Within hybrid DFT (HSE06), CrLi5O4 [P2/m, No. 10] is found to have a largest sphere-integrated Cr moment magnitude of 2.48 Bohr magnetons.
Within hybrid DFT (HSE06), Ca6Ge2NS [P2_1/c, No. 14] is found to have a largest sphere-integrated Ge moment magnitude of 0.22 Bohr magnetons.
Within hybrid DFT (HSE06), IrMnCl6 [C2, No. 5] is found to have a largest sphere-integrated Mn moment magnitude of 4.40 Bohr magnetons and a largest sphere-integrated Ir moment magnitude of 0.53 Bohr magnetons.
SrVP2O8 [P-1, No. 2] was studied in hybrid DFT (HSE06), where its largest sphere-integrated V moment magnitude equals 0.79 Bohr magnetons.
W2ZnBa3O9 [C2, No. 5] was studied in hybrid DFT (HSE06), where its largest sphere-integrated W moment magnitude equals 0.36 Bohr magnetons.
VMnK2F6 [Fm-3m, No. 225] was studied in hybrid DFT (HSE06), where its largest sphere-integrated Mn moment magnitude equals 4.25 Bohr magnetons and its largest sphere-integrated V moment magnitude equals 2.25 Bohr magnetons.
Within hybrid DFT (HSE06), VRb2F5 [P4/mmm, No. 123] is found to have a largest sphere-integrated V moment magnitude of 1.52 Bohr magnetons.
Within hybrid DFT (HSE06), NbMnSr2O6 [C2/m, No. 12] is found to have a largest sphere-integrated Mn moment magnitude of 3.30 Bohr magnetons.
Within hybrid DFT (HSE06), CaBi(BO3)2 [R-3] is found to have a largest sphere-integrated Bi moment magnitude of 0.13 Bohr magnetons and a largest sphere-integrated O moment magnitude of 0.10 Bohr magnetons.
MnRbHP3O10 [C2/c, No. 15] was studied in hybrid DFT (HSE06), where its largest sphere-integrated Mn moment magnitude equals 3.35 Bohr magnetons.
CsKMoF6 [P-31c] was studied in hybrid DFT (HSE06), where its largest sphere-integrated Mo moment magnitude equals 1.12 Bohr magnetons.
Within hybrid DFT (HSE06), TiCaCsCl6 [C2, No. 5] is found to have a largest sphere-integrated Ti moment magnitude of 0.83 Bohr magnetons.